DFT results

[rev-vdW-DF2] bare WC(0001), ending in W, ordered monolayer of the carboxylic acid C11H5F17O2 (R-COOH → RCOO* + ½ H2, R = 1H,1H,2H,2H-perfluorodecyl), molecules packed at 3.42 per nm², 1 to a cell (remark: not checked against measurements): work function of the surface without the monolayer = 5.12 eV
[BEEF-vdW on rev-vdW-DF2 geometries] bare Al(111), ordered monolayer of the carboxylic acid C12H24O2 (R-COOH → RCOO* + ½ H2, R = undecyl), 3.63 molecules per nm², 1 per cell (remark: not checked against measurements): work function of the surface without the monolayer = 4.28 eV
[optB88-vdW on rev-vdW-DF2 geometries] bare RuAl(110), ordered monolayer of the phosphonic acid C12H27O3P (R-PO(OH)2 → RPO3H* + ½ H2, R = dodecyl), 3.99 molecules per nm², 1 per cell (remark: not checked against measurements; r2SCAN+rVV10's magnetism here may be an artefact; noisy by about 0.05 eV): work function of the surface without the monolayer = 4.92 eV
[optB88-vdW on rev-vdW-DF2 geometries] adsorbate-free Ni(111) surface, ordered monolayer of the thiol C12H10S (R-SH → RS* + ½ H2, R = biphenyl-4-yl), molecules packed at 3.21 per nm², 1 to a cell (remark: not checked against measurements; noisy by about 0.05 eV): work function of the surface without the monolayer = 5.39 eV
[optB88-vdW on rev-vdW-DF2 geometries] adsorbate-free Mo(110) surface, ordered monolayer of the thiol C11H25NS (R-SH → RS* + ½ H2, R = 11-aminoundecyl), molecules packed at 4.77 per nm², 1 to a cell (remark: not checked against measurements; noisy by about 0.05 eV): work function of the surface without the monolayer = 4.85 eV
[rev-vdW-DF2] bare Cu(110), ordered monolayer of the thiol C6H6S (R-SH → RS* + ½ H2, R = phenyl), 3.19 molecules per nm², 2 per cell (remark: not checked against measurements): work function of the surface without the monolayer = 4.72 eV
[optB88-vdW on rev-vdW-DF2 geometries] adsorbate-free Ag(111) surface, ordered monolayer of the thiol C11H24OS (R-SH → RS* + ½ H2, R = 11-hydroxyundecyl), molecules packed at 5.56 per nm², 2 to a cell (remark: not checked against measurements; noisy by about 0.05 eV): work function of the surface without the monolayer = 4.79 eV
[rev-vdW-DF2] bare CoSi2(111), ending in a Si-Co-Si trilayer, ordered monolayer of the carboxylic acid C13H26O2 (R-COOH → RCOO* + ½ H2, R = dodecyl), molecules packed at 5.47 per nm², 2 to a cell (remark: not checked against measurements): work function of the surface without the monolayer = 5.31 eV
[BEEF-vdW on rev-vdW-DF2 geometries] bare (110) surface of RuO2, ordered monolayer of the amine C18H39N (R-NH2 → RNH2*, R = octadecyl), molecules packed at 5.1 per nm², 2 to a cell (remark: not checked against measurements; r2SCAN+rVV10's magnetism here may be an artefact): work function of the surface without the monolayer = 5.78 eV
[BEEF-vdW on rev-vdW-DF2 geometries] adsorbate-free Ir(111) surface, ordered monolayer of the carboxylic acid C5H10O2 (R-COOH → RCOO* + ½ H2, R = butyl), molecules packed at 3.93 per nm², 1 to a cell (remark: not checked against measurements): work function of the surface without the monolayer = 5.71 eV
[optB88-vdW on rev-vdW-DF2 geometries] bare (100) surface of TiN, ordered monolayer of the carboxylic acid C19H38O2 (R-COOH → RCOO* + ½ H2, R = octadecyl), molecules packed at 3.74 per nm², 1 to a cell (remark: not checked against measurements; noisy by about 0.05 eV): work function of the surface without the monolayer = 3.20 eV
[optB88-vdW on rev-vdW-DF2 geometries] adsorbate-free Ta(110) surface, ordered monolayer of the phosphonic acid C7H9O3P (R-PO(OH)2 → RPO3H* + ½ H2, R = benzyl), molecules packed at 3.72 per nm², 2 to a cell (remark: not checked against measurements; noisy by about 0.05 eV): work function of the surface without the monolayer = 4.98 eV
[optB88-vdW on rev-vdW-DF2 geometries] bare Au(111), ordered monolayer of the amine C18H39N (R-NH2 → RNH2*, R = octadecyl), 3.92 molecules per nm², 2 per cell (remark: not checked against measurements; noisy by about 0.05 eV; without the herringbone reconstruction): work function of the surface without the monolayer = 5.51 eV
[optB88-vdW on rev-vdW-DF2 geometries] adsorbate-free Co(0001) surface, ordered monolayer of the alcohol C10H5F17O (R-OH → RO* + ½ H2, R = 1H,1H,2H,2H-perfluorodecyl), molecules packed at 3.81 per nm², 2 to a cell (remark: not checked against measurements; noisy by about 0.05 eV): work function of the surface without the monolayer = 5.24 eV
[optB88-vdW on rev-vdW-DF2 geometries] bare Rh(111), ordered monolayer of the phosphonic acid C7H9O3P (R-PO(OH)2 → RPO3H* + ½ H2, R = benzyl), 4.6 molecules per nm², 2 per cell (remark: not checked against measurements; noisy by about 0.05 eV): work function of the surface without the monolayer = 5.46 eV
[optB88-vdW on rev-vdW-DF2 geometries] bare ZrN(100), ordered monolayer of the phosphonic acid C18H39O3P (R-PO(OH)2 → RPO3H* + ½ H2, R = octadecyl), 3.18 molecules per nm², 1 per cell (remark: not checked against measurements; noisy by about 0.05 eV): work function of the surface without the monolayer = 2.70 eV
[rev-vdW-DF2] adsorbate-free Ti(0001) surface, ordered monolayer of the amine C12H27N (R-NH2 → RNH2*, R = dodecyl), molecules packed at 4.49 per nm², 1 to a cell (remark: not checked against measurements; r2SCAN+rVV10's magnetism here may be an artefact): work function of the surface without the monolayer = 4.58 eV